At the r2SCAN level, Ag2 Ba1 O3 [Pmmn, orthorhombic] (remark: has imaginary modes) shows a most imaginary phonon frequency of -227 cm-1.
According to r2SCAN, Ge1 H2 O4 Sr1 [I4̄2d, tetragonal] (remark: has imaginary modes) has a most imaginary phonon frequency of -832 cm-1, a highest phonon frequency of 1422 cm-1 and a highest longitudinal phonon frequency at gamma of 1418 cm-1.
At the r2SCAN level, Ag1 Nb1 O6 Te1 [P3̄1c, trigonal] (remark: has imaginary modes) shows a most imaginary phonon frequency of -17 cm-1 and a highest phonon frequency of 721 cm-1.
According to r²SCAN+rVV10, Al1 Ba2 Te4 [P2₁/m, monoclinic] (remark: has imaginary modes) has a most imaginary phonon frequency of -106 cm-1 and a highest phonon frequency of 346 cm-1.
According to r2SCAN, Ruddlesden–Popper Na₂Gd₂Ti₃O₁₀ (remark: has imaginary modes) has a most imaginary phonon frequency of -271 cm-1, a highest phonon frequency of 929 cm-1 and a highest longitudinal phonon frequency at gamma of 903 cm-1.
According to r2SCAN, Cs1 H1 O5 Si2 [Pnma, orthorhombic] (remark: has imaginary modes) has a most imaginary phonon frequency of -553 cm-1 and a highest phonon frequency of 1403 cm-1.
At the r2SCAN level, Ca2 O4 Si1 [P2₁/m, monoclinic] (remark: has imaginary modes) shows a most imaginary phonon frequency of -58 cm-1, a highest phonon frequency of 1020 cm-1 and a highest longitudinal phonon frequency at gamma of 1020 cm-1.
At the r²SCAN+U level, Ba2 Fe1 O9 V2 [P2₁/m, monoclinic] (remark: has imaginary modes) shows a most imaginary phonon frequency of -40 cm-1, a highest phonon frequency of 969 cm-1 and a highest longitudinal phonon frequency at gamma of 962 cm-1.
At the r2SCAN level, Ag1 S2 Tm1 [I4₁md, tetragonal] (remark: has imaginary modes) shows a most imaginary phonon frequency of -65 cm-1, a highest phonon frequency of 344 cm-1 and a highest longitudinal phonon frequency at gamma of 324 cm-1.
At the r2SCAN level, Nb5Te4 [I4/m] (remark: has imaginary modes) shows a most imaginary phonon frequency of -55 cm-1 and a highest phonon frequency of 242 cm-1.
According to r2SCAN, O12 Pb4 Ti1 Zr3 [Cm, monoclinic] (remark: has imaginary modes) has a most imaginary phonon frequency of -48 cm-1 and a highest phonon frequency of 810 cm-1.
According to r2SCAN, H2 O4 P1 Tl1 [P2₁/c, monoclinic] (remark: has imaginary modes) has a most imaginary phonon frequency of -734 cm-1, a highest phonon frequency of 2645 cm-1 and a highest longitudinal phonon frequency at gamma of 2642 cm-1.
According to r²SCAN+U, maricite NaNiPO₄ (remark: has imaginary modes) has a most imaginary phonon frequency of -49 cm-1, a highest phonon frequency of 1157 cm-1 and a highest longitudinal phonon frequency at gamma of 1157 cm-1.
According to r²SCAN+rVV10, F7 Hf1 In3 [Cm, monoclinic] (remark: has imaginary modes) has a most imaginary phonon frequency of -57 cm-1, a highest phonon frequency of 589 cm-1 and a highest longitudinal phonon frequency at gamma of 587 cm-1.
According to r2SCAN, In1 Nb1 O6 Ti1 [P3̄1c, trigonal] (remark: has imaginary modes) has a most imaginary phonon frequency of -80 cm-1, a highest phonon frequency of 752 cm-1 and a highest longitudinal phonon frequency at gamma of 748 cm-1.
According to r2SCAN, La3Al2RhO9 [P-3m1] (remark: has imaginary modes) has a most imaginary phonon frequency of -185 cm-1 and a highest phonon frequency of 814 cm-1.
At the r2SCAN level, Gd1 Ni2 Sn2 [P4/nmm, tetragonal] (remark: has imaginary modes) shows a most imaginary phonon frequency of -33 cm-1 and a highest phonon frequency of 255 cm-1.
At the r²SCAN+rVV10 level, SrSn3Te4 [P4/mmm] (remark: has imaginary modes) shows a most imaginary phonon frequency of -46 cm-1, a highest phonon frequency of 165 cm-1 and a highest longitudinal phonon frequency at gamma of 160 cm-1.
According to r2SCAN, As2 Ca1 Si1 [I4̄2d, tetragonal] (remark: has imaginary modes) has a most imaginary phonon frequency of -52 cm-1, a highest phonon frequency of 441 cm-1 and a highest longitudinal phonon frequency at gamma of 438 cm-1.
At the r²SCAN+U level, Fe1 Ir1 La1 O6 [P312, trigonal] (remark: has imaginary modes) shows a most imaginary phonon frequency of -17 cm-1.
According to r2SCAN, Tl2WO4 [P-3m1] (remark: has imaginary modes) has a most imaginary phonon frequency of -72 cm-1 and a highest phonon frequency of 945 cm-1.
At the r²SCAN+rVV10 level, CaAg2F12 [P-4m2] (remark: has imaginary modes) shows a most imaginary phonon frequency of -37 cm-1, a highest phonon frequency of 681 cm-1 and a highest longitudinal phonon frequency at gamma of 681 cm-1.
According to r2SCAN, O12 Re2 Sr4 Zn1 [R3̄m, rhombohedral] (remark: has imaginary modes) has a most imaginary phonon frequency of -107 cm-1 and a highest phonon frequency of 868 cm-1.
According to r²SCAN+U, FeSO₄·2H₂O [Pccn, orthorhombic] (remark: has imaginary modes) has a most imaginary phonon frequency of -214 cm-1, a highest phonon frequency of 3776 cm-1 and a highest longitudinal phonon frequency at gamma of 3776 cm-1.
At the r2SCAN level, Al4 C4 Th1 [I4/m, tetragonal] (remark: has imaginary modes) shows a most imaginary phonon frequency of -28 cm-1.
According to r2SCAN, AuTaF6 [R-3] (remark: has imaginary modes) has a most imaginary phonon frequency of -23 cm-1 and a highest phonon frequency of 681 cm-1.
According to r2SCAN, F5 O1 Pb1 V1 [Pbcm, orthorhombic] (remark: has imaginary modes) has a most imaginary phonon frequency of -25 cm-1, a highest phonon frequency of 1100 cm-1 and a highest longitudinal phonon frequency at gamma of 1100 cm-1.
According to r2SCAN, Bi6 O12 Zr1 [R3̄, rhombohedral] (remark: has imaginary modes) has a most imaginary phonon frequency of -209 cm-1.
At the r2SCAN level, K3NiO2 [P41212] (remark: has imaginary modes) shows a most imaginary phonon frequency of -14 cm-1, a highest phonon frequency of 715 cm-1 and a highest longitudinal phonon frequency at gamma of 713 cm-1.
At the r2SCAN level, BiNb3O9 [P21/m] (remark: has imaginary modes) shows a most imaginary phonon frequency of -220 cm-1 and a highest phonon frequency of 936 cm-1.
At the r2SCAN level, Ag2CdGeO4 [I-4] (remark: has imaginary modes) shows a most imaginary phonon frequency of -80 cm-1.
At the r2SCAN level, monoclinic BaBiO3 [C2/m] (remark: has imaginary modes) shows a most imaginary phonon frequency of -16 cm-1, a highest phonon frequency of 572 cm-1 and a highest longitudinal phonon frequency at gamma of 526 cm-1.